Computed values

Task: estimate the r²SCAN result for Ta4Ra5O15 in P-3m1, No. 164.
Answer: lattice thermal conductivity along the a axis at 300 K from the Boltzmann transport equation with r2SCAN 3.09 W/(m K), κph(300 K) parallel to b from the Peierls–Boltzmann equation at the r²SCAN level 3.09 W/(m K), lattice thermal conductivity along the c axis at 300 K (BTE, r2SCAN) 2.21 W/(m K), MFP below which phonons contribute 50% of κ_lat at 300 K (r²SCAN, BTE) 25.4 nm, κL (avg., isotopically pure, 300 K, r2SCAN-BTE) 2.80 W/(m K) and relative weight of four-phonon processes in the scattering of heat-conducting phonons at 300 K (r2SCAN Boltzmann transport) 7.2 %

Q: What does r2SCAN+rVV10 give for SnKAs in P63mc, No. 186?
A: The lattice thermal conductivity along the a axis at 300 K from the Boltzmann transport equation with r2SCAN is 4.06 W/(m K), the κph(300 K) parallel to b from the Peierls–Boltzmann equation at the r²SCAN level is 4.06 W/(m K), the lattice thermal conductivity along the c axis at 300 K (BTE, r2SCAN) is 2.19 W/(m K), the MFP below which phonons contribute 50% of κ_lat at 300 K (r²SCAN, BTE) is 28.3 nm, the κL (avg., isotopically pure, 300 K, r2SCAN-BTE) is 3.49 W/(m K) and the relative weight of four-phonon processes in the scattering of heat-conducting phonons at 300 K (r2SCAN Boltzmann transport) is 11.9 %.

Task: estimate the r²SCAN result for GaZnAgS3 in Cm, No. 8.
Answer: lattice thermal conductivity along the a axis at 300 K from the Boltzmann transport equation with r2SCAN 2.76 W/(m K), κph(300 K) parallel to b from the Peierls–Boltzmann equation at the r²SCAN level 3.70 W/(m K), lattice thermal conductivity along the c axis at 300 K (BTE, r2SCAN) 2.74 W/(m K), MFP below which phonons contribute 50% of κ_lat at 300 K (r²SCAN, BTE) 103.7 nm, κL (avg., isotopically pure, 300 K, r2SCAN-BTE) 3.17 W/(m K) and relative weight of four-phonon processes in the scattering of heat-conducting phonons at 300 K (r2SCAN Boltzmann transport) 27.5 %

Q: What does r2SCAN+rVV10 give for MgCd4O5 in I-4?
A: The lattice thermal conductivity along the a axis at 300 K from the Boltzmann transport equation with r2SCAN is 7.06 W/(m K), the κph(300 K) parallel to b from the Peierls–Boltzmann equation at the r²SCAN level is 7.06 W/(m K), the lattice thermal conductivity along the c axis at 300 K (BTE, r2SCAN) is 5.53 W/(m K), the MFP below which phonons contribute 50% of κ_lat at 300 K (r²SCAN, BTE) is 67.6 nm, the κL (avg., isotopically pure, 300 K, r2SCAN-BTE) is 6.66 W/(m K) and the relative weight of four-phonon processes in the scattering of heat-conducting phonons at 300 K (r2SCAN Boltzmann transport) is 14.0 %.

Task: estimate the r²SCAN result for ZnMg8N6 in P63/mcm, No. 193.
Answer: lattice thermal conductivity along the a axis at 300 K from the Boltzmann transport equation with r2SCAN 5.95 W/(m K), κph(300 K) parallel to b from the Peierls–Boltzmann equation at the r²SCAN level 5.95 W/(m K), lattice thermal conductivity along the c axis at 300 K (BTE, r2SCAN) 8.43 W/(m K), MFP below which phonons contribute 50% of κ_lat at 300 K (r²SCAN, BTE) 42.7 nm, κL (avg., isotopically pure, 300 K, r2SCAN-BTE) 6.94 W/(m K) and relative weight of four-phonon processes in the scattering of heat-conducting phonons at 300 K (r2SCAN Boltzmann transport) 3.7 %

Q: What does r2SCAN+rVV10 give for Al2Te2Se in Cc?
A: The lattice thermal conductivity along the a axis at 300 K from the Boltzmann transport equation with r2SCAN is 5.53 W/(m K), the κph(300 K) parallel to b from the Peierls–Boltzmann equation at the r²SCAN level is 4.20 W/(m K), the lattice thermal conductivity along the c axis at 300 K (BTE, r2SCAN) is 6.20 W/(m K), the MFP below which phonons contribute 50% of κ_lat at 300 K (r²SCAN, BTE) is 91.8 nm, the κL (avg., isotopically pure, 300 K, r2SCAN-BTE) is 5.29 W/(m K) and the relative weight of four-phonon processes in the scattering of heat-conducting phonons at 300 K (r2SCAN Boltzmann transport) is 11.4 %.

Task: estimate the r²SCAN result for Li2SiO3 in Cmc21, No. 36.
Answer: lattice thermal conductivity along the a axis at 300 K from the Boltzmann transport equation with r2SCAN 10.99 W/(m K), κph(300 K) parallel to b from the Peierls–Boltzmann equation at the r²SCAN level 12.74 W/(m K), lattice thermal conductivity along the c axis at 300 K (BTE, r2SCAN) 16.34 W/(m K), MFP below which phonons contribute 50% of κ_lat at 300 K (r²SCAN, BTE) 46.8 nm, κL (avg., isotopically pure, 300 K, r2SCAN-BTE) 13.54 W/(m K) and relative weight of four-phonon processes in the scattering of heat-conducting phonons at 300 K (r2SCAN Boltzmann transport) 6.2 %

Task: estimate the r²SCAN result for Sn3Zn3Cu6Se4S8 in Cm, No. 8.
Answer: lattice thermal conductivity along the a axis at 300 K from the Boltzmann transport equation with r2SCAN 7.68 W/(m K), κph(300 K) parallel to b from the Peierls–Boltzmann equation at the r²SCAN level 6.74 W/(m K), lattice thermal conductivity along the c axis at 300 K (BTE, r2SCAN) 6.04 W/(m K), MFP below which phonons contribute 50% of κ_lat at 300 K (r²SCAN, BTE) 232.8 nm, κL (avg., isotopically pure, 300 K, r2SCAN-BTE) 6.86 W/(m K) and relative weight of four-phonon processes in the scattering of heat-conducting phonons at 300 K (r2SCAN Boltzmann transport) 16.6 %

Q: What does r²SCAN give for HgMg3Te4 in P-43m, No. 215?
A: The lattice thermal conductivity along the a axis at 300 K from the Boltzmann transport equation with r2SCAN is 2.54 W/(m K), the κph(300 K) parallel to b from the Peierls–Boltzmann equation at the r²SCAN level is 2.54 W/(m K), the lattice thermal conductivity along the c axis at 300 K (BTE, r2SCAN) is 2.54 W/(m K), the MFP below which phonons contribute 50% of κ_lat at 300 K (r²SCAN, BTE) is 27.6 nm, the κL (avg., isotopically pure, 300 K, r2SCAN-BTE) is 2.59 W/(m K) and the relative weight of four-phonon processes in the scattering of heat-conducting phonons at 300 K (r2SCAN Boltzmann transport) is 24.4 %.

Task: estimate the r²SCAN result for PdK2P2 in Cmcm, No. 63.
Answer: lattice thermal conductivity along the a axis at 300 K from the Boltzmann transport equation with r2SCAN 0.97 W/(m K), κph(300 K) parallel to b from the Peierls–Boltzmann equation at the r²SCAN level 0.80 W/(m K), lattice thermal conductivity along the c axis at 300 K (BTE, r2SCAN) 1.45 W/(m K), MFP below which phonons contribute 50% of κ_lat at 300 K (r²SCAN, BTE) 9.7 nm, κL (avg., isotopically pure, 300 K, r2SCAN-BTE) 1.08 W/(m K) and relative weight of four-phonon processes in the scattering of heat-conducting phonons at 300 K (r2SCAN Boltzmann transport) 14.7 %

Q: What does r2SCAN+rVV10 give for ZnInAsSe in R3m?
A: The lattice thermal conductivity along the a axis at 300 K from the Boltzmann transport equation with r2SCAN is 9.84 W/(m K), the κph(300 K) parallel to b from the Peierls–Boltzmann equation at the r²SCAN level is 9.84 W/(m K), the lattice thermal conductivity along the c axis at 300 K (BTE, r2SCAN) is 10.63 W/(m K), the MFP below which phonons contribute 50% of κ_lat at 300 K (r²SCAN, BTE) is 105.4 nm, the κL (avg., isotopically pure, 300 K, r2SCAN-BTE) is 10.24 W/(m K) and the relative weight of four-phonon processes in the scattering of heat-conducting phonons at 300 K (r2SCAN Boltzmann transport) is 16.3 %.

Task: estimate the r²SCAN result for Sn2Cd2AsP3 in C2, No. 5.
Answer: lattice thermal conductivity along the a axis at 300 K from the Boltzmann transport equation with r2SCAN 12.68 W/(m K), κph(300 K) parallel to b from the Peierls–Boltzmann equation at the r²SCAN level 11.35 W/(m K), lattice thermal conductivity along the c axis at 300 K (BTE, r2SCAN) 12.57 W/(m K), MFP below which phonons contribute 50% of κ_lat at 300 K (r²SCAN, BTE) 332.8 nm, κL (avg., isotopically pure, 300 K, r2SCAN-BTE) 12.58 W/(m K) and relative weight of four-phonon processes in the scattering of heat-conducting phonons at 300 K (r2SCAN Boltzmann transport) 16.2 %

Task: estimate the r²SCAN result for AgSeO4 in C2/c, No. 15 (remark: without scattering by spins).
Answer: lattice thermal conductivity along the a axis at 300 K from the Boltzmann transport equation with r2SCAN 3.82 W/(m K), κph(300 K) parallel to b from the Peierls–Boltzmann equation at the r²SCAN level 1.16 W/(m K), lattice thermal conductivity along the c axis at 300 K (BTE, r2SCAN) 3.77 W/(m K), κL (avg., isotopically pure, 300 K, r2SCAN-BTE) 2.87 W/(m K) and r2SCAN-BTE phonon thermal conductivity at 300 K, maximised over all directions 4.46 W/(m K)

Q: What does r²SCAN give for AlSc3O6 in R-3, No. 148?
A: The lattice thermal conductivity along the a axis at 300 K from the Boltzmann transport equation with r2SCAN is 17.97 W/(m K), the κph(300 K) parallel to b from the Peierls–Boltzmann equation at the r²SCAN level is 17.97 W/(m K), the lattice thermal conductivity along the c axis at 300 K (BTE, r2SCAN) is 15.67 W/(m K), the MFP below which phonons contribute 50% of κ_lat at 300 K (r²SCAN, BTE) is 59.9 nm, the κL (avg., isotopically pure, 300 K, r2SCAN-BTE) is 17.21 W/(m K) and the relative weight of four-phonon processes in the scattering of heat-conducting phonons at 300 K (r2SCAN Boltzmann transport) is 2.2 %.

Q: What does r²SCAN give for LaKTe2 in R-3m, No. 166?
A: The lattice thermal conductivity along the a axis at 300 K from the Boltzmann transport equation with r2SCAN is 3.22 W/(m K), the κph(300 K) parallel to b from the Peierls–Boltzmann equation at the r²SCAN level is 3.22 W/(m K), the lattice thermal conductivity along the c axis at 300 K (BTE, r2SCAN) is 1.42 W/(m K), the MFP below which phonons contribute 50% of κ_lat at 300 K (r²SCAN, BTE) is 21.3 nm, the κL (avg., isotopically pure, 300 K, r2SCAN-BTE) is 2.66 W/(m K) and the relative weight of four-phonon processes in the scattering of heat-conducting phonons at 300 K (r2SCAN Boltzmann transport) is 14.3 %.

Q: What does r²SCAN give for Cd2Si2SbAs3 in C2, No. 5?
A: The lattice thermal conductivity along the a axis at 300 K from the Boltzmann transport equation with r2SCAN is 5.67 W/(m K), the κph(300 K) parallel to b from the Peierls–Boltzmann equation at the r²SCAN level is 5.46 W/(m K), the lattice thermal conductivity along the c axis at 300 K (BTE, r2SCAN) is 6.22 W/(m K), the MFP below which phonons contribute 50% of κ_lat at 300 K (r²SCAN, BTE) is 217.6 nm, the κL (avg., isotopically pure, 300 K, r2SCAN-BTE) is 5.78 W/(m K) and the relative weight of four-phonon processes in the scattering of heat-conducting phonons at 300 K (r2SCAN Boltzmann transport) is 14.0 %.